Computed values

Calculations on palladium at the zirconium position in rhombohedral PZT 50/50 (R3m) (atoms exchanged with reservoirs of the pure elements) with rev-vdW-DF2 with HSE06 band edges (remark: not checked against measurements) yield a formation energy ΔEf with the Fermi level at the center of the bandgap of 9.29 eV and a ground-state defect charge for EF − EV = Eg/2 of -2 e.

Calculations on gadolinium at the hafnium position in HZO (P2₁) (ordered structure, atoms exchanged with the bulk elements) with HSE06 (remark: a hybrid suits this metal reservoir poorly; the guest's 4f shell is frozen; not checked against measurements) yield a formation energy ΔEf with the Fermi level at the center of the bandgap of 1.11 eV, a ground-state defect charge for EF − EV = Eg/2 of -1 e, a formation energy E_f of the defect with charge +1 for a Fermi level at the top of the valence band of 2.28 eV and a formation energy E_f of the defect with charge -1 for a Fermi level at the top of the valence band of 3.98 eV.

With rev-vdW-DF2 with HSE06 band edges, we obtain for zirconium at the zinc position in tetragonal zinc orthostannate (P4₁22) (at the 4a Wyckoff position, CN = 6 (O), d_avg = 2.13 Å, Δμi = 0 for all exchanged species, referenced to the pure elements) (remark: not checked against measurements) a formation energy ΔEf with the Fermi level at the center of the bandgap of -5.96 eV and a ground-state defect charge for EF − EV = Eg/2 of 2 e.

With HSE06, we obtain for ruthenium at an interstitial site in monoclinic arsenic telluride (atoms exchanged with reservoirs of the pure elements) (remark: a lower state may be missing; a hybrid suits this metal reservoir poorly; not checked against measurements) a formation energy ΔEf with the Fermi level at the center of the bandgap of 0.16 eV, a ground-state defect charge for EF − EV = Eg/2 of 2 e, a formation energy E_f of the defect with charge +2 for a Fermi level at the top of the valence band of -0.57 eV and a formation energy E_f of the defect with charge 0 for a Fermi level at the top of the valence band of 0.25 eV.

Calculations on nickel at an interstitial site in cubic Ga₃AlP₄ (P-43m) (ordered structure, atoms exchanged with the bulk elements) with r2SCAN with HSE06 band edges (remark: a lower state may be missing; not checked against measurements) yield a formation energy ΔEf with the Fermi level at the center of the bandgap of 1.33 eV and a ground-state defect charge for EF − EV = Eg/2 of 0.00 e.

With r2SCAN+rVV10 with HSE06 band edges, we obtain for arsenic at an interstitial site in tetragonal MgZnSe₂ (P-4m2) (ordered structure, atoms exchanged with the bulk elements) (remark: a lower state may be missing; not checked against measurements) a formation energy ΔEf with the Fermi level at the center of the bandgap of 2.79 eV and a ground-state defect charge for EF − EV = Eg/2 of 1 e.

With rev-vdW-DF2 with HSE06 band edges, we obtain for zinc at the gallium position in tetragonal GaAlSb₂ (P-4m2) (ordered structure, atoms exchanged with the bulk elements) (remark: not checked against measurements) a formation energy ΔEf with the Fermi level at the center of the bandgap of 0.22 eV and a ground-state defect charge for EF − EV = Eg/2 of -1 e.

With HSE06, we obtain for tungsten at the indium position in cubic InAl₃P₄ (P-43m) (ordered structure, atoms exchanged with the bulk elements) (remark: a hybrid suits this metal reservoir poorly; not checked against measurements) a formation energy ΔEf with the Fermi level at the center of the bandgap of 2.83 eV, a ground-state defect charge for EF − EV = Eg/2 of 1 e, a formation energy E_f of the defect with charge +2 for a Fermi level at the top of the valence band of 1.62 eV, a formation energy E_f of the defect with charge +1 for a Fermi level at the top of the valence band of 1.63 eV, a formation energy E_f of the defect with charge 0 for a Fermi level at the top of the valence band of 3.18 eV and a formation energy E_f of the defect with charge -1 for a Fermi level at the top of the valence band of 5.21 eV.

With HSE06, we obtain for silver at an interstitial site in α-quartz germanium dioxide (P3₁21) (atoms exchanged with reservoirs of the pure elements) (remark: a lower state may be missing; not checked against measurements) a formation energy ΔEf with the Fermi level at the center of the bandgap of 1.05 eV, a ground-state defect charge for EF − EV = Eg/2 of 1 e, a formation energy E_f of the defect with charge +2 for a Fermi level at the top of the valence band of -2.64 eV, a formation energy E_f of the defect with charge +1 for a Fermi level at the top of the valence band of -1.74 eV and a formation energy E_f of the defect with charge 0 for a Fermi level at the top of the valence band of 3.72 eV.

With HSE06, we obtain for tungsten at the boron position in monoclinic Al₇BN₈ (Cm) (ordered structure, atoms exchanged with the bulk elements) (remark: a hybrid suits this metal reservoir poorly; not checked against measurements) a formation energy ΔEf with the Fermi level at the center of the bandgap of 2.15 eV, a ground-state defect charge for EF − EV = Eg/2 of 1 e, a formation energy E_f of the defect with charge +3 for a Fermi level at the top of the valence band of -3.75 eV, a formation energy E_f of the defect with charge +2 for a Fermi level at the top of the valence band of -2.33 eV, a formation energy E_f of the defect with charge +1 for a Fermi level at the top of the valence band of -0.37 eV and a formation energy E_f of the defect with charge 0 for a Fermi level at the top of the valence band of 3.28 eV.

Calculations on silver at the cerium position in ceria (CeO₂) (Fm-3m) (atoms exchanged with reservoirs of the pure elements) with r2SCAN with HSE06 band edges (remark: not checked against measurements) yield a formation energy ΔEf with the Fermi level at the center of the bandgap of 12.85 eV and a ground-state defect charge for EF − EV = Eg/2 of -1 e.

With rev-vdW-DF2 with HSE06 band edges, we obtain for iridium at the indium position in cubic InAl₃As₄ (P-43m) (ordered structure, atoms exchanged with the bulk elements) (remark: not checked against measurements) a formation energy ΔEf with the Fermi level at the center of the bandgap of 2.40 eV and a ground-state defect charge for EF − EV = Eg/2 of 0.00 e.

Calculations on hafnium at the antimony position in antimonselite (antimony selenide) (4c Wyckoff site, 5 Se neighbors at an average of 2.84 Å, chemical potentials referenced to the elemental phases (Δμi = 0)) with HSE06 (remark: a hybrid suits this metal reservoir poorly; not checked against measurements) yield a formation energy ΔEf with the Fermi level at the center of the bandgap of -3.05 eV, a ground-state defect charge for EF − EV = Eg/2 of 1 e, a formation energy E_f of the defect with charge +1 for a Fermi level at the top of the valence band of -3.77 eV and a formation energy E_f of the defect with charge -1 for a Fermi level at the top of the valence band of -1.28 eV.

With rev-vdW-DF2 with HSE06 band edges, we obtain for Pd on Sr's site in cubic SrTiO3 (Pm-3m) (with the pure elements as reservoirs) (remark: not checked against measurements) a formation energy ΔEf with the Fermi level at the center of the bandgap of 7.52 eV and a ground-state defect charge for EF − EV = Eg/2 of 0.00 e.

With rev-vdW-DF2 with HSE06 band edges, we obtain for niobium at the indium position in cubic In₃AlAs₄ (P-43m) (ordered structure, atoms exchanged with the bulk elements) (remark: not checked against measurements) a formation energy ΔEf with the Fermi level at the center of the bandgap of 1.36 eV and a ground-state defect charge for EF − EV = Eg/2 of 1 e.

Calculations on erbium at the barium position in rhombohedral barium titanate (atoms exchanged with reservoirs of the pure elements) with r2SCAN with HSE06 band edges (remark: the guest's 4f shell is frozen; not checked against measurements) yield a formation energy ΔEf with the Fermi level at the center of the bandgap of -1.35 eV and a ground-state defect charge for EF − EV = Eg/2 of 1 e.